DFT results

Crystal  Symmetry  Method  Real relative permittivity (n² − k²) at 633 nm  Dielectric loss factor ε″ at 633 nm wavelength
Sc4AlC2Bi  P-6m2  r²SCAN  0.00  14